Calculated properties

We ran DFT (r2SCAN) on the lanthanum iridium oxide La6Ir3O [Cmc21] and found that its electrical resistivity due to phonon scattering at room temperature in the direction of highest conductivity, calculated with r²SCAN is 209.01 μΩ·cm.

When the Ti-Os-Zn compound Ti6Os5Zn [P4/mmm] is calculated with DFT (r2SCAN), the electrical resistivity due to phonon scattering at room temperature in the direction of highest conductivity, calculated with r²SCAN is 11.31 μΩ·cm, the ratio of the largest to the smallest principal resistivity calculated with r2SCAN is 1.60, the r2SCAN electron-phonon resistivity at 77 K in the Ziman approximation is 1.39 μΩ·cm, the phonon-limited temperature coefficient of resistivity α (r2SCAN, 300 K) is 0.391 % per K, the τ_Drude (300 K, r2SCAN) is 50.8 fs and the r2SCAN plasma frequency is 2.73 eV.

We ran DFT (r2SCAN) on the vanadium nickel boride V3NiB5 [Cmcm] and found that its electrical resistivity due to phonon scattering at room temperature in the direction of highest conductivity, calculated with r²SCAN is 18.75 μΩ·cm, its ratio of the largest to the smallest principal resistivity calculated with r2SCAN is 7.36, its r2SCAN electron-phonon resistivity at 77 K in the Ziman approximation is 1.81 μΩ·cm, its relative temperature coefficient of the electron-phonon resistivity, d(ln ρ)/dT, at room temperature is 0.472 % per K, its τ_Drude (300 K, r2SCAN) is 14.9 fs and its r2SCAN plasma frequency is 3.14 eV.

We ran DFT (r2SCAN) on hexagonal vanadium diboride and found that its electrical resistivity due to phonon scattering at room temperature in the direction of highest conductivity, calculated with r²SCAN is 6.42 μΩ·cm, its ratio of the largest to the smallest principal resistivity calculated with r2SCAN is 1.43, its r2SCAN electron-phonon resistivity at 77 K in the Ziman approximation is 0.31 μΩ·cm, its relative temperature coefficient of the electron-phonon resistivity, d(ln ρ)/dT, at room temperature is 0.494 % per K, its τ_Drude (300 K, r2SCAN) is 16.0 fs and its r2SCAN plasma frequency is 6.16 eV.